DFT results

Q: What does DFT-r2SCAN give for TaGe2 in P6222?
A: The density of states within about 0.2 eV of the Fermi level is 0.347 states/eV per atom.

Task: estimate the MS2 result for HfTiAsP in P63mc.
Answer: density of states within about 0.2 eV of the Fermi level 0.279 states/eV per atom

Q: What does DFT-HSE06 give for tetragonal AlMo2 in I4/mcm?
A: The density of states within about 0.2 eV of the Fermi level is 0.504 states/eV per atom, the shear modulus (Hill average) is 103.1 GPa, the Young's modulus (Hill average) is 267.2 GPa, the elastic constant C11 is 333.2 GPa, the elastic constant C12 is 201.5 GPa and the elastic constant C13 is 132.1 GPa.

Q: What does DFT-r2SCAN give for hexagonal In3Co2Ta3 in P-62m?
A: The density of states within about 0.2 eV of the Fermi level is 0.360 states/eV per atom, the spin polarisation near the Fermi level is -5.72 % and the largest spin moment on one atom is 1.183 μB.

Task: estimate the r²SCAN+rVV10 result for cubic Ni5Nb in F-43m (at 6 GPa).
Answer: density of states within about 0.2 eV of the Fermi level 0.679 states/eV per atom

Task: estimate the LAK result for hexagonal CuAuCa2P2 in P-6m2 (+0.5% biaxial strain in the (10-10) plane).
Answer: density of states within about 0.2 eV of the Fermi level 0.149 states/eV per atom

Q: What does r²SCAN+rVV10 give for trigonal TaZrSe2Te2 in P3m1 (on the lattice of ZrPtSe2Te2)?
A: The density of states within about 0.2 eV of the Fermi level is 0.541 states/eV per atom.

Task: estimate the DFT (LDA) result for orthorhombic IrMo in Cmmm.
Answer: density of states within about 0.2 eV of the Fermi level 0.826 states/eV per atom and mean Fermi velocity 4.030 10⁵ m/s